Simulation summary

La in place of Hf paired with a vacancy of O at the 180° domain wall on (010) in polar orthorhombic (Pca21) Hf0.5Zr0.5O2, with the tetragonal pattern reversed and the polar layers in register, which is locally Pbca, cations ordered in planes that alternate along c, charge +1, defect at (0, 0, 0) and (-0.25, -0.25, -0.25) of the non-polar parent's cell, 3-fold O site, one defect per 53 Å² of wall, wall moving with oxygen crossing the cation plane | LDA on r²SCAN+rVV10 geometries (remark: not checked against measurements) | barrier to domain-wall motion in the defect-free reference, same wall area: 0.766 eV
O–H⁺ bonded proton at the (100)-plane 180° domain wall in Pca2₁ orthorhombic Hf0.5Zr0.5O2, with the tetragonal pattern reversed and the polar layers in register, cations ordered in planes that alternate along c, charge +1, defect at (0.25, 0.25, 0.25) of the non-polar parent's cell, 4-fold O site, one defect per 51 Å² of wall, wall moving with oxygen crossing the cation plane | r²SCAN on r²SCAN+rVV10 geometries (remark: not checked against measurements) | barrier to domain-wall motion in the defect-free reference, same wall area: 0.105 eV
W_Nb at the 180° (11-20) DW in R3c-LiNbO3, Y-type wall, q = +1, defect at (0, 0, 0) in the rhombohedral cell of the paraelectric parent, 82 Å² of wall per defect | PBEsol on r²SCAN+rVV10 geometries (remark: not checked against measurements) | barrier to domain-wall motion in the defect-free reference, same wall area: 0.172 eV
V_O at the 180° (010) domain wall in orthorhombic Pca2_1 HfO2, with the tetragonal pattern reversed and the polar layers in register, which is locally Pbca, charge +2, defect at (0.25, 0.25, 0.25) of the non-polar parent's cell, 4-fold O site, one defect per 53 Å² of wall, wall moving with oxygen staying in its cation tetrahedron | r²SCAN on r²SCAN+rVV10 geometries (remark: not checked against measurements) | barrier to domain-wall motion in the defect-free reference, same wall area: 2.063 eV
V_O at the 180° (010) domain wall in orthorhombic Pca2_1 Hf0.5Zr0.5O2, wall propagation with each O staying in its own cation tetrahedron, tetragonal mode unflipped, zero polar-layer shift, (001)-layered cations, defect charge +2, 3-fold O site at (0.25, 0.75, 0.25) of the nonpolar prototype cell, areal defect density 1/(53 Å²) | r²SCAN+rVV10 (remark: not checked against measurements) | barrier to domain-wall motion in the defect-free reference, same wall area: 0.141 eV
Ga_Zn at the 180° (21-30) domain wall in wurtzite ZnO, kinked IDB*, kink spacing 2½ cells, migrating by kink motion, charge state +1, one defect per 89 Å² of wall | LDA on r²SCAN+rVV10 geometries (remark: not checked against measurements) | barrier to domain-wall motion in the defect-free reference, same wall area: 0.524 eV
Sr in place of Hf at the 180° domain wall on (010) in polar orthorhombic (Pca21) Hf0.5Zr0.5O2, with the tetragonal pattern reversed and the polar layers in register, which is locally Pbca, cations ordered in planes that alternate along c, charge -2, defect at (0, 0, 0) of the non-polar parent's cell, one defect per 53 Å² of wall, wall moving with oxygen crossing the cation plane | LDA on r²SCAN+rVV10 geometries (remark: not checked against measurements) | barrier to domain-wall motion in the defect-free reference, same wall area: 0.766 eV
a vacancy of Al at the 180° domain wall on (21-30) in wurtzite AlN, an IDB* with a kink every 2½ cells, whose step moves those kinks, charge -3, one defect per 82 Å² of wall | LDA on r²SCAN+rVV10 geometries (remark: not checked against measurements) | barrier to domain-wall motion in the defect-free reference, same wall area: 0.976 eV